Computed values

Crystal	Case	Functional	Remark	ΔG‡ of TS4 (H transfer) measured from the separated reactants at 25 °C [kJ mol⁻¹]	ΔG for forming the fourth intermediate, an adduct, from the isolated reactants at 25 °C [kJ mol⁻¹]	Gibbs free energy of the fifth intermediate (adduct) relative to the separated reactants at 25 °C [kJ mol⁻¹]	Gibbs free energy of TS6 (Si-N bond cleavage) relative to the separated reactants at 25 °C [kJ mol⁻¹]	Gibbs free energy change from the separated reactants to the product complex at 25 °C [kJ mol⁻¹]
aqueous cleavage of the Si-N bond of SiF3-NHSiH3 (a cluster model of silicon nitride) by NH2OH (by its O)	microsolvated by 3 extra waters, 1 mol/L etchant, associative route	ωB97M-V/SMD//B3LYP-D4	this method missed its lab check	14.4	-17.9	-43.3	-21.7	-40.0